When the reaction [CH2O]* + Hf(NEtMe)4 → NEtMe* + [CH2O]Hf(NEtMe)3* (Hf(NEtMe)4 = tetrakis(ethylmethylamido)hafnium) at a full inhibitor layer of trimethoxy(propyl)silane (bound by Si(nPr)(OMe)3 → SiC5H13O2* + CH2O* + ½ H2; 2.0 per nm²) on clean (110) facet of W (slab cell with a surface area of 1.48 nm²) is calculated with r²SCAN+rVV10 (remark: other bonds change too), the Bader charge on the reacting W atom in the transition state is 0.58 e, the Bader charge on the reacting O atom in the transition state is -1.33 e, the Bader charge on the reacting Hf atom in the transition state is 2.45 e and the Bader charge on the reacting N atom in the transition state is -1.13 e.